r²SCAN predicts that ZrTi2GeO8 (space group I-4) has a mean atomic volume of 10.0 Å³ per atom.
optB88-vdW gives Ni5Al3 intermetallic (space group Cmmm, no. 65) (under biaxial strain of +1% in the (010) plane) a mean atomic volume of 11.8 Å³ per atom.